{"compound": "triclinic VMo3S3Te5", "space_group": "#1", "system": "neutral vacancy on the Te sublattice (v_{Te}) (site 4 of 5), 24-atom supercell, referenced to the pure elements", "method": "DFT-r2SCAN", "remark": "doubtful: it includes the strain energy of another functional's geometry", "ΔE_f [eV]": 1.65}
{"compound": "rhombohedral V3Mo3Si2 (vanadium molybdenum silicide)", "space_group": "#155", "method": "HSE12s", "calculated energy band gap [eV]": 0.00}
{"compound": "cubic Nb12Se3S", "space_group": "#202", "method": "DFT-r2SCAN", "heat of formation [eV atom⁻¹]": -0.23}
{"compound": "trigonal InBP2", "space_group": "#156", "method": "r2SCAN+SOC", "remark": "doubtful: it includes the strain energy of another functional's geometry", "heat of formation [eV atom⁻¹]": 0.07}
{"compound": "orthorhombic intermetallic MoIr", "space_group": "#51", "method": "DFT-r2SCAN", "a-axis length [Å]": 13.40, "b lattice parameter [Å]": 2.762, "c lattice constant [Å]": 4.801, "calculated density [g/cc]": 16.16, "average nearest-neighbor distance [Å]": 2.720, "average distance d_avg from Mo to the 12 nearest atoms [Å]": 2.756}
{"compound": "cubic CaY6Se8 (calcium yttrium selenide)", "space_group": "#225", "system": "neutral vacancy on the Se sublattice (V_{Se}) (6-fold site), supercell size: 60 atoms", "method": "DFT-HSE06", "remark": "doubtful", "density of states within about 0.4 eV of the Fermi energy [states/eV per atom]": 0.317}
{"compound": "(001) orthorhombic intermetallic YScIr surface", "space_group": "#62", "system": "thickness t = 12.8 Å", "method": "DFT-r2SCAN", "WF [eV]": 3.03}
{"compound": "(100) orthorhombic intermetallic ScZr2Fe surface", "space_group": "#62", "system": "thickness t = 9.4 Å", "method": "DFT-HSE06", "WF [eV]": 3.37}
{"compound": "Ca5Ag", "space_group": "P4/mmm", "method": "PET-OMAD-S (machine-learned potential)", "second-order elastic constant C44 [GPa]": 15.21, "Poisson's ratio ν_H in the Hill approximation": 0.279, "speed of sound (longitudinal, polycrystalline) [km s⁻¹]": 3.857, "aggregate shear-wave velocity V_S [km s⁻¹]": 2.136, "Θ_D (elastic) [K]": 216.7}
{"compound": "tetragonal intermetallic TiFe2Co5", "space_group": "#139", "system": "neutral vacancy on the Co sublattice (V_{Co}) (14-fold site), 32-atom supercell, referenced to the pure elements", "method": "DFT-r2SCAN", "remark": "doubtful", "ΔE_f [eV]": 2.08}
{"compound": "intermetallic VMo11", "system": "thin film exposing the (001) face, approx. thickness: 13 Å, orientation: {110} (parent cubic basis), substitution: W for outermost Mo", "method": "SCAN+rVV10", "remark": "doubtful", "density of states within about 0.2 eV of the Fermi energy [states/eV per atom]": 0.655}
{"compound": "(10-11) rhombohedral intermetallic Fe2Co3 surface", "space_group": "#166", "system": "thickness t = 8.5 Å", "method": "DFT-PBEsol", "remark": "not the ground state", "average nearest-neighbor distance [Å]": 2.397, "slab thickness between the outermost nuclei [Å]": 7.882, "minimum distance between any two atoms [Å]": 2.354}